Crystal & Symmetry & Functional & Weight gain in the first step of aluminum uptake [%] \\
\hline
Y-Cu-Al compound Y$_2$CuAl$_3$ & R$\bar{3}$m & DFT-r2SCAN & 10.0 \\